First-principles data

A Si vacancy (V_Si) in β-Si3N4 (net magnetization 0 μB (q = -2), 1 μB (q = -3)) was studied in HISS, where its mass-weighted atomic displacement between the relaxed -2 and -3 charge states equals 4.16 amu^½ Å and its largest atom displacement on changing charge state, -2/-3 equals 0.92 Å.

Within ωB97M-V//PBE0-D3(BJ), the gas-phase reaction Cd(NEtMe)2 → Cd(NHMe)(NEtMe) + C2H4 (remark: not checked against measurements; a lower saddle may have been missed) is found to have a one-step enthalpy of the transition state relative to the reactants at 298 K of 253.1 kJ/mol, a Gibbs free energy of activation at 298 K and 1 bar (one step) of 253 kJ/mol, a Gibbs free energy of activation at 500 K and 1 bar (one step) of 253 kJ/mol and a Gibbs free energy of activation at 700 K and 1 bar (one step) of 253 kJ/mol.

the polar Pca2₁ phase of Hf0.5Zr0.5O2 with 6.25 cat.% In and 6.25 cat.% Ta (fully relaxed, single Hf14Zr14In2Ta2O64 SQS) was studied in r2SCAN+rVV10 (remark: not checked against measurements), where its lattice parameter a equals 5.250 Å, its unit-cell dimension along the b axis equals 5.033 Å and its c lattice parameter equals 5.062 Å.

Substitutional C on the O site (C_O) in rhombohedral BaTiO3 (under the most favourable growth conditions for the dopant, Δμ_C = 0 eV and Δμ_O = -4.56 eV relative to the elemental phases) was studied in r2SCAN with HSE06 band edges (remark: an unsure finite-size correction; not checked against measurements), where its formation energy at the VBM for charge state +6 equals -11.63 eV and its energy of defect formation with the Fermi level at the gap centre equals 0.25 eV.